Simulation summary

According to MS-PBEl, monoclinic Cr2 Hf1 Ta2 Ti1 (C2/m) (remark: doubtful: it includes the strain energy of another functional's geometry) has an energy relative to the composition-weighted average of TiTaCr and HfTaCr in their Imma forms of 10.68 meV atom⁻¹.